LDA gives ordered W₀.₅Mo₀.₅Te₂ (space group No. 164) a calculated smallest direct gap of 0.906 eV.
LAK predicts that B20 NiSi has a density of states within about 0.2 eV of the Fermi level of 0.314 states/eV per atom.
SevenNet-l3i5 (machine-learned potential) gives Sn₃SSeTe (space group No. 156) a volume of 28.6 Å³/atom.
PBEsol predicts that SrCa₂F₆ (space group No. 164) (-1.2% biaxial strain in the (0001) plane) has a strain normal to the (0001) plane of 1.162 %.